Computed values

[GGA-PBEsol] Ag2SiSeTe2 (space group Cmc21) (remark: doubtful: the gap is so narrow that the bands may be inverted): orientationally averaged effective hole mass (harmonic average) = 0.492 m_0
[GGA-PBEsol] K2InScI6 (space group R3, rhombohedral): orientationally averaged effective hole mass (harmonic average) = 0.932 m_0
[HISS] C12H16NiO2S8 (space group P-1, triclinic) (remark: doubtful): orientationally averaged effective hole mass (harmonic average) = 1.304 m_0
[GGA-PBEsol] Sr2SnCl8 (space group C2/m) (remark: doubtful): orientationally averaged effective hole mass (harmonic average) = 1.217 m_0
[r²SCAN] SrZrF6 (space group R-3) (remark: doubtful): orientationally averaged effective hole mass (harmonic average) = 6.323 m_0
[LDA] C26H26S2 (space group P-1), at 3 GPa: orientationally averaged effective hole mass (harmonic average) = 1.226 m_0
[GGA-PBEsol] SrCaTi2N4 (space group P4mm, tetragonal): orientationally averaged effective hole mass (harmonic average) = 0.345 m_0, shear modulus (VRH average) = 36.86 GPa, aggregate Young's modulus Y (VRH) = 101.5 GPa, C11 = 182.1 GPa, C12 = 175.9 GPa
[PBEsol+SOC] TlBiF6 (space group R-3, rhombohedral): orientationally averaged effective hole mass (harmonic average) = 2.889 m_0
[r²SCAN] Sc3InN4 (space group C2/c, monoclinic): orientationally averaged effective hole mass (harmonic average) = 0.596 m_0
[AM05] LaCuO2 (space group P63/mmc) (remark: doubtful): orientationally averaged effective hole mass (harmonic average) = 1.943 m_0
[GGA-PBEsol] tetragonal LaVO4 (space group I41/amd), +2% uniaxial strain along [100], other dimensions held (remark: doubtful): orientationally averaged effective hole mass (harmonic average) = 1.491 m_0
[r²SCAN] RbCrSe2O8 (space group P-3, trigonal) (remark: doubtful): orientationally averaged effective hole mass (harmonic average) = 8.618 m_0
[GGA-PBEsol] AlGaP2Te4Se4 (space group P1), -0.5% uniaxial strain along [100]: orientationally averaged effective hole mass (harmonic average) = 0.306 m_0, E_strained − E_unstrained = 0.112 meV per atom, uniaxial stress σ (positive in tension) = -0.238 GPa
[LAK] CH7N7O4 (space group Pc), at 1 GPa (remark: doubtful): orientationally averaged effective hole mass (harmonic average) = 4.225 m_0
[r2SCAN+D3(BJ)] C20H10N4O2 (space group P-1), at 1 GPa: orientationally averaged effective hole mass (harmonic average) = 2.781 m_0
[GGA-PBEsol] K2CaI4 (space group I4/mmm, tetragonal): orientationally averaged effective hole mass (harmonic average) = 1.299 m_0
[BEEF-vdW] CdSiBr6 (space group R-3, rhombohedral) (remark: doubtful): orientationally averaged effective hole mass (harmonic average) = 1.817 m_0
[EV93] Ca3CdS4 (space group Pmmm, orthorhombic) (remark: doubtful): orientationally averaged effective hole mass (harmonic average) = 1.614 m_0
[LDA+U] Ca2MnS3 (space group P-3m1), on the lattice of Ca2MgS3: orientationally averaged effective hole mass (harmonic average) = 0.494 m_0, largest atomic spin magnetic moment = 4.607 μB
[optB88-vdW] CsRbBr2I4 (space group R-3m, rhombohedral): orientationally averaged effective hole mass (harmonic average) = 1.876 m_0
[GGA-PBEsol] BaCuBiS3 (space group P21/m, monoclinic), +0.75% [010] uniaxial strain (remark: doubtful): orientationally averaged effective hole mass (harmonic average) = 1.467 m_0
[r²SCAN] Be3Zn3Se4Te2 (space group P3m1, trigonal): orientationally averaged effective hole mass (harmonic average) = 0.354 m_0
[r²SCAN] Ba3ZnAs2O (space group P4/mmm, tetragonal): orientationally averaged effective hole mass (harmonic average) = 0.340 m_0
[GGA-PBEsol] In3Ga4AlP8 (space group Pm, monoclinic): orientationally averaged effective hole mass (harmonic average) = 0.206 m_0
[r²SCAN] titanite-type CaGe2O5 (space group C2/c, monoclinic), +5.4% shear deformation between [100] and [010]: orientationally averaged effective hole mass (harmonic average) = 2.772 m_0, E_strained − E_unstrained = 5.777 meV per atom, σ_shear = 3.065 GPa
[TASK] AlB3N4 (space group Amm2): orientationally averaged effective hole mass (harmonic average) = 1.189 m_0
[rVV10] carbon dioxide (space group P42/mnm, tetragonal) (remark: doubtful): orientationally averaged effective hole mass (harmonic average) = 3.164 m_0
[HSE] CdAuF5 (space group P-1, triclinic), cell parameters taken from CaAuF5 (remark: doubtful): orientationally averaged effective hole mass (harmonic average) = 1.814 m_0
[GGA-PBEsol] Cs2MoOBr5 (space group I4mm): orientationally averaged effective hole mass (harmonic average) = 2.106 m_0, largest atomic spin magnetic moment = 0.802 μB
[TASK] RbAlSe2O8 (space group P-3m1, trigonal), under 8 GPa (remark: doubtful): orientationally averaged effective hole mass (harmonic average) = 2.047 m_0
[GGA-PBEsol] Rb4ZnCdPbSn (space group Cm, monoclinic) (remark: doubtful: the gap is so narrow that the bands may be inverted): orientationally averaged effective hole mass (harmonic average) = 0.857 m_0
[SCAN] Si3Ge4 (space group C2/m, monoclinic): orientationally averaged effective hole mass (harmonic average) = 0.149 m_0